DFT results

hydroxylated monoclinic ZrO₂(001) surface (7.5 bridging OH/nm²), surface Zr atom (bonded to 6 O, and to O of the adsorbate; 1.1 Å below the adsorbate-free surface's top heavy atom) beside the adsorbed product of the step O-HfCl3* + H2O → O-HfCl2(OH)* + HCl (earlier: HfCl4 binds at O-H and loses Cl as HCl), adsorption density 0.93 nm⁻²
functional: PBEsol ΔSCF on r²SCAN+rVV10 geometries
remark: its lab check passed, but had no case like this; its calibration, in a metal, may not carry over; the product may have lower forms; less sure for a transition metal in a compound
Zr 3d5/2 binding energy (referenced to the vacuum level of the adsorbate-free surface, calibrated to one measured line): 186.46 eV